SbB<sub>3</sub>O<sub>6</sub> [C2], CB electrons by r²SCAN+SOC → maximum power factor per unit relaxation time (PF/τ) at 300 K 4.0 ×10¹⁰ W/(m K² s), maximum power factor per unit relaxation time (PF/τ) at 600 K 10 ×10¹⁰ W/(m K² s), maximum power factor per unit relaxation time (PF/τ) at 900 K 18 ×10¹⁰ W/(m K² s)
ZrBr [R-3m], electrons by r²SCAN+SOC (remark: The undoped crystal's own electrons and holes change the coefficient by 10 μV/K or more up to 10²¹ per cm³ at 300 K, up to 10²¹ at 600 K and up to 10²¹ at 900 K, and the second set's often at heavier doping and lower temperature too. Those values, of which some even have their sign reversed, hang on the gap, and on giving electrons and holes the same relaxation time. r2SCAN usually makes a gap too narrow. HSE06 gives these bands a gap of 0.14 eV) → maximum power factor per unit relaxation time (PF/τ) at 300 K 30 ×10¹⁰ W/(m K² s), maximum power factor per unit relaxation time (PF/τ) at 600 K 38 ×10¹⁰ W/(m K² s), maximum power factor per unit relaxation time (PF/τ) at 900 K 34 ×10¹⁰ W/(m K² s)
CaGa<sub>2</sub>Se<sub>2</sub>S<sub>2</sub> [Cccm], p-type carriers by r²SCAN+SOC → maximum power factor per unit relaxation time (PF/τ) at 300 K 9.3 ×10¹⁰ W/(m K² s), maximum power factor per unit relaxation time (PF/τ) at 600 K 23 ×10¹⁰ W/(m K² s), maximum power factor per unit relaxation time (PF/τ) at 900 K 35 ×10¹⁰ W/(m K² s)
AgCuCdSnSe<sub>4</sub> [I-4], p-type carriers by r²SCAN+SOC (remark: The undoped crystal's own electrons and holes change the coefficient by 10 μV/K or more up to 10¹⁹ per cm³ at 300 K, up to 10²⁰ at 600 K and up to 10²⁰ at 900 K, and the second set's often at heavier doping and lower temperature too. Those values, of which some even have their sign reversed, hang on the gap, and on giving electrons and holes the same relaxation time. r2SCAN usually makes a gap too narrow. HSE06 gives these bands a gap of 0.56 eV) → maximum power factor per unit relaxation time (PF/τ) for Seebeck magnitudes ≥ 100 μV/K at 300 K 12 ×10¹⁰ W/(m K² s)
RbNdTe2 (rubidium neodymium telluride) [R-3m, no. 166], p-type transport by HSE06 → maximum power factor per unit relaxation time (PF/τ) at 300 K 9.0 ×10¹⁰ W/(m K² s), maximum power factor per unit relaxation time (PF/τ) at 600 K 21 ×10¹⁰ W/(m K² s), maximum power factor per unit relaxation time (PF/τ) at 900 K 33 ×10¹⁰ W/(m K² s)
Bi<sub>4</sub>MgO<sub>8</sub> [P-1], p-type carriers by HSE06+SOC → maximum power factor per unit relaxation time (PF/τ) at 300 K 13 ×10¹⁰ W/(m K² s), maximum power factor per unit relaxation time (PF/τ) at 600 K 26 ×10¹⁰ W/(m K² s), maximum power factor per unit relaxation time (PF/τ) at 900 K 32 ×10¹⁰ W/(m K² s)
Sr2Cu2ZnO2Se2 [I4/mmm], holes by HSE06+SOC → maximum power factor per unit relaxation time (PF/τ) for Seebeck magnitudes ≥ 100 μV/K at 300 K 7.8 ×10¹⁰ W/(m K² s)
Mo<sub>2</sub>SeS<sub>3</sub> [P3m1], p-type carriers by r²SCAN+SOC (remark: The undoped crystal's own electrons and holes change the coefficient by 10 μV/K or more up to 10¹⁹ per cm³ at 900 K, and the second set's often at heavier doping and lower temperature too. Those values hang on the gap, and on giving electrons and holes the same relaxation time. r2SCAN usually makes a gap too narrow. HSE06 gives these bands a gap of 1.16 eV) → maximum power factor per unit relaxation time (PF/τ) for Seebeck magnitudes ≥ 100 μV/K at 900 K 16 ×10¹⁰ W/(m K² s)
Mg2ScNbO6 [R3], holes by HSE06+SOC → maximum power factor per unit relaxation time (PF/τ) at 300 K 16 ×10¹⁰ W/(m K² s), maximum power factor per unit relaxation time (PF/τ) at 600 K 28 ×10¹⁰ W/(m K² s), maximum power factor per unit relaxation time (PF/τ) at 900 K 29 ×10¹⁰ W/(m K² s)
Rb<sub>2</sub>PtAs<sub>2</sub> [Cmcm], CB electrons by r²SCAN+SOC (remark: The undoped crystal's own electrons and holes change the coefficient by 10 μV/K or more up to 10¹⁹ per cm³ at 600 K and up to 10²⁰ at 900 K, and the second set's often at heavier doping and lower temperature too. Those values hang on the gap, and on giving electrons and holes the same relaxation time. r2SCAN usually makes a gap too narrow. HSE06 gives these bands a gap of 1.15 eV) → maximum power factor per unit relaxation time (PF/τ) at 300 K 29 ×10¹⁰ W/(m K² s), maximum power factor per unit relaxation time (PF/τ) at 600 K 54 ×10¹⁰ W/(m K² s), maximum power factor per unit relaxation time (PF/τ) at 900 K 71 ×10¹⁰ W/(m K² s)
wurtzite BeO [P63mc], holes by HSE06+SOC → maximum power factor per unit relaxation time (PF/τ) at 300 K 16 ×10¹⁰ W/(m K² s), maximum power factor per unit relaxation time (PF/τ) at 600 K 44 ×10¹⁰ W/(m K² s), maximum power factor per unit relaxation time (PF/τ) at 900 K 70 ×10¹⁰ W/(m K² s)
PbGaO(BO<sub>3</sub>) [Pnma], p-type carriers by r²SCAN+SOC → maximum power factor per unit relaxation time (PF/τ) at 300 K 8.7 ×10¹⁰ W/(m K² s), maximum power factor per unit relaxation time (PF/τ) at 600 K 19 ×10¹⁰ W/(m K² s), maximum power factor per unit relaxation time (PF/τ) at 900 K 25 ×10¹⁰ W/(m K² s)
La<sub>2</sub>YScS<sub>6</sub> [P2<sub>1</sub>/c], p-type carriers by HSE06+SOC → maximum power factor per unit relaxation time (PF/τ) for Seebeck magnitudes ≥ 100 μV/K at 300 K 4.0 ×10¹⁰ W/(m K² s), maximum power factor per unit relaxation time (PF/τ) for Seebeck magnitudes ≥ 100 μV/K at 600 K 14 ×10¹⁰ W/(m K² s)
NaEr(PO<sub>4</sub>)F [C2/m], p-type carriers by r²SCAN+SOC (remark: The holes are so heavy that they may hop rather than move in bands, which the calculation assumes) → maximum power factor per unit relaxation time (PF/τ) at 300 K 15 ×10¹⁰ W/(m K² s), maximum power factor per unit relaxation time (PF/τ) at 600 K 16 ×10¹⁰ W/(m K² s), maximum power factor per unit relaxation time (PF/τ) at 900 K 17 ×10¹⁰ W/(m K² s)
MgSb<sub>2</sub>F<sub>12</sub> [P-1], p-type carriers by r²SCAN+SOC (remark: The holes are so heavy that they may hop rather than move in bands, which the calculation assumes) → maximum power factor per unit relaxation time (PF/τ) at 300 K 6.5 ×10¹⁰ W/(m K² s), maximum power factor per unit relaxation time (PF/τ) at 600 K 7.2 ×10¹⁰ W/(m K² s), maximum power factor per unit relaxation time (PF/τ) at 900 K 6.6 ×10¹⁰ W/(m K² s)
wurtzite CuI [P63mc], holes by HSE06+SOC → maximum power factor per unit relaxation time (PF/τ) at 300 K 5.8 ×10¹⁰ W/(m K² s), maximum power factor per unit relaxation time (PF/τ) at 600 K 17 ×10¹⁰ W/(m K² s), maximum power factor per unit relaxation time (PF/τ) at 900 K 30 ×10¹⁰ W/(m K² s)
Sn<sub>4</sub>TeSe<sub>2</sub>S [P2/m], p-type carriers by r²SCAN+SOC (remark: The undoped crystal's own electrons and holes change the coefficient by 10 μV/K or more up to 10¹⁹ per cm³ at 300 K, up to 10²⁰ at 600 K and up to 10²⁰ at 900 K, and the second set's often at heavier doping and lower temperature too. Those values, of which some even have their sign reversed, hang on the overlap, and on giving electrons and holes the same relaxation time. r2SCAN can close a real gap. HSE06 gives these bands no gap) → maximum power factor per unit relaxation time (PF/τ) at 300 K 32 ×10¹⁰ W/(m K² s), maximum power factor per unit relaxation time (PF/τ) at 600 K 87 ×10¹⁰ W/(m K² s), maximum power factor per unit relaxation time (PF/τ) at 900 K 130 ×10¹⁰ W/(m K² s)
LuNbO<sub>4</sub> [P2/c], p-type carriers by r²SCAN+SOC → maximum power factor per unit relaxation time (PF/τ) at 300 K 9.8 ×10¹⁰ W/(m K² s), maximum power factor per unit relaxation time (PF/τ) at 600 K 24 ×10¹⁰ W/(m K² s), maximum power factor per unit relaxation time (PF/τ) at 900 K 30 ×10¹⁰ W/(m K² s)
Sr<sub>2</sub>SnS<sub>4</sub> [Ama2], CB electrons by HSE06+SOC → maximum power factor per unit relaxation time (PF/τ) at 300 K 2.4 ×10¹⁰ W/(m K² s), maximum power factor per unit relaxation time (PF/τ) at 600 K 5.4 ×10¹⁰ W/(m K² s), maximum power factor per unit relaxation time (PF/τ) at 900 K 7.3 ×10¹⁰ W/(m K² s)
AgTiF<sub>5</sub> [Immm], p-type carriers by HSE06+SOC → maximum power factor per unit relaxation time (PF/τ) at 300 K 29 ×10¹⁰ W/(m K² s), maximum power factor per unit relaxation time (PF/τ) at 600 K 36 ×10¹⁰ W/(m K² s), maximum power factor per unit relaxation time (PF/τ) at 900 K 33 ×10¹⁰ W/(m K² s)
GaRhS<sub>3</sub> [Pnma], CB electrons by HSE06+SOC → maximum power factor per unit relaxation time (PF/τ) at 300 K 26 ×10¹⁰ W/(m K² s), maximum power factor per unit relaxation time (PF/τ) at 600 K 52 ×10¹⁰ W/(m K² s), maximum power factor per unit relaxation time (PF/τ) at 900 K 61 ×10¹⁰ W/(m K² s)
cubic perovskite RbPbCl<sub>3</sub> [Pm-3m], CB electrons by HSE06+SOC → maximum power factor per unit relaxation time (PF/τ) at 300 K 1.7 ×10¹⁰ W/(m K² s), maximum power factor per unit relaxation time (PF/τ) at 600 K 4.8 ×10¹⁰ W/(m K² s), maximum power factor per unit relaxation time (PF/τ) at 900 K 9.8 ×10¹⁰ W/(m K² s)
majindeite (Mg<sub>2</sub>Mo<sub>3</sub>O<sub>8</sub>), CB electrons by HSE06+SOC (remark: The electrons are so heavy that they may hop rather than move in bands, which the calculation assumes) → maximum power factor per unit relaxation time (PF/τ) at 300 K 17 ×10¹⁰ W/(m K² s), maximum power factor per unit relaxation time (PF/τ) at 600 K 15 ×10¹⁰ W/(m K² s), maximum power factor per unit relaxation time (PF/τ) at 900 K 13 ×10¹⁰ W/(m K² s)
Cs2TiCl6 [Fm-3m], holes by HSE06+SOC → maximum power factor per unit relaxation time (PF/τ) at 300 K 26 ×10¹⁰ W/(m K² s), maximum power factor per unit relaxation time (PF/τ) at 600 K 42 ×10¹⁰ W/(m K² s), maximum power factor per unit relaxation time (PF/τ) at 900 K 46 ×10¹⁰ W/(m K² s)
MgPtO<sub>3</sub> [R3c], CB electrons by HSE06+SOC → maximum power factor per unit relaxation time (PF/τ) at 300 K 27 ×10¹⁰ W/(m K² s), maximum power factor per unit relaxation time (PF/τ) at 600 K 61 ×10¹⁰ W/(m K² s), maximum power factor per unit relaxation time (PF/τ) at 900 K 82 ×10¹⁰ W/(m K² s)
NH4BPO4F [P213], electrons by r²SCAN+SOC → maximum power factor per unit relaxation time (PF/τ) at 300 K 3.1 ×10¹⁰ W/(m K² s), maximum power factor per unit relaxation time (PF/τ) at 600 K 8.8 ×10¹⁰ W/(m K² s), maximum power factor per unit relaxation time (PF/τ) at 900 K 16 ×10¹⁰ W/(m K² s)
Bi<sub>3</sub>NbO<sub>7</sub> [C222<sub>1</sub>], p-type carriers by r²SCAN+SOC → maximum power factor per unit relaxation time (PF/τ) at 300 K 15 ×10¹⁰ W/(m K² s), maximum power factor per unit relaxation time (PF/τ) at 600 K 19 ×10¹⁰ W/(m K² s), maximum power factor per unit relaxation time (PF/τ) at 900 K 19 ×10¹⁰ W/(m K² s)
Ag<sub>2</sub>HgSnSe<sub>3</sub>S [Cm], CB electrons by r²SCAN+SOC (remark: The undoped crystal's own electrons and holes change the coefficient by 10 μV/K or more up to 10¹⁸ per cm³ at 600 K and up to 10¹⁹ at 900 K, and the second set's often at heavier doping and lower temperature too. Those values hang on the gap, and on giving electrons and holes the same relaxation time. r2SCAN usually makes a gap too narrow. HSE06 gives these bands a gap of 0.57 eV) → maximum power factor per unit relaxation time (PF/τ) for Seebeck magnitudes ≥ 100 μV/K at 600 K 2.6 ×10¹⁰ W/(m K² s), maximum power factor per unit relaxation time (PF/τ) for Seebeck magnitudes ≥ 100 μV/K at 900 K 5.1 ×10¹⁰ W/(m K² s)
thortveitite-type Zn<sub>2</sub>V<sub>2</sub>O<sub>7</sub>, CB electrons by HSE06+SOC → maximum power factor per unit relaxation time (PF/τ) at 300 K 20 ×10¹⁰ W/(m K² s), maximum power factor per unit relaxation time (PF/τ) at 600 K 35 ×10¹⁰ W/(m K² s), maximum power factor per unit relaxation time (PF/τ) at 900 K 41 ×10¹⁰ W/(m K² s)
Cs<sub>2</sub>Ni<sub>3</sub>S<sub>4</sub> [P6<sub>3</sub>/mmc], CB electrons by r²SCAN+SOC (remark: The undoped crystal's own electrons and holes change the coefficient by 10 μV/K or more up to 10¹⁸ per cm³ at 900 K, and the second set's often at heavier doping and lower temperature too. Those values hang on the gap, and on giving electrons and holes the same relaxation time. r2SCAN usually makes a gap too narrow. HSE06 gives these bands a gap of 2.37 eV) → maximum power factor per unit relaxation time (PF/τ) at 300 K 28 ×10¹⁰ W/(m K² s), maximum power factor per unit relaxation time (PF/τ) at 600 K 42 ×10¹⁰ W/(m K² s), maximum power factor per unit relaxation time (PF/τ) at 900 K 45 ×10¹⁰ W/(m K² s)
HgMoO<sub>4</sub> [C2/c], CB electrons by HSE06+SOC → maximum power factor per unit relaxation time (PF/τ) for Seebeck magnitudes ≥ 100 μV/K at 300 K 26 ×10¹⁰ W/(m K² s)
CaAg2Te2 [P-3m1], holes by HSE06+SOC → maximum power factor per unit relaxation time (PF/τ) for Seebeck magnitudes ≥ 100 μV/K at 300 K 5.7 ×10¹⁰ W/(m K² s)